When a free-standing (001) film of 6 cation layers cut from antipolar orthorhombic (Pbca) ZrO2 (indexed on a 10.1 × 5.3 × 5.1 Å cell, bare, doped with 2 Al for Zr and 1 O vacancy per 53 Å² cell, dopants in the outermost cation layer) is calculated with r²SCAN+rVV10 (remark: not checked against measurements), the avg. effective CN of Al is 4.3, the average Al bond length is 1.828 Å, the average Bader charge of Al is 2.49 e, the shortest interatomic distance d(Al–Al) is 3.77 Å, the minimum Al–oxygen vacancy separation is 2.51 Å and the average change in bond vectors far from the dopants is 0.02 Å.